[r2SCAN meta-GGA] SnZnS2 (space group No. 166): calculated band gap = 0.00 eV